1. YZnAsO (P4/nmm): the study of doping limits (r2SCAN, against HSE06's band edges) n-type doping limit below the CBM 0.88 eV, VBM-referenced Fermi energy at the hole-doping limit -0.56 eV, lower of the two doping limits, each measured into the gap from its band edge -0.56 eV
2. orthorhombic zinc tin nitride (Pna21, orthorhombic): the study of doping limits (r2SCAN, against HSE06's band edges) n-type doping limit below the CBM -0.97 eV, VBM-referenced Fermi energy at the hole-doping limit 0.90 eV, max(n-type doping limit below CBM, p-type doping limit above VBM) 0.90 eV
3. ZrGe2O6 (C2/c): the study of doping limits (r2SCAN, against HSE06's band edges) n-type doping limit below the CBM 1.05 eV
4. MgSb4Te7 (P-3m1, trigonal): the study of doping limits (r2SCAN+rVV10, against HSE06's band edges) n-type doping limit below the CBM 0.49 eV, VBM-referenced Fermi energy at the hole-doping limit 0.09 eV
5. LaO6SbZr (P312, trigonal): the study of doping limits (r2SCAN, against HSE06's band edges) n-type doping limit below the CBM 1.22 eV, VBM-referenced Fermi energy at the hole-doping limit 3.26 eV, lower of the two doping limits, each measured into the gap from its band edge 1.22 eV
6. Bi2CaO4 (C2/c, monoclinic): the study of doping limits (r2SCAN, against HSE06's band edges) n-type doping limit below the CBM 0.77 eV, VBM-referenced Fermi energy at the hole-doping limit 1.42 eV
7. Ga2Mg2S3Te2 (P-3m1, trigonal): the study of doping limits (r2SCAN+rVV10, against HSE06's band edges) n-type doping limit below the CBM 0.024 eV, VBM-referenced Fermi energy at the hole-doping limit 0.60 eV
8. BaGa2I6 (R3): the study of doping limits (r2SCAN+rVV10, against HSE06's band edges) n-type doping limit below the CBM 1.75 eV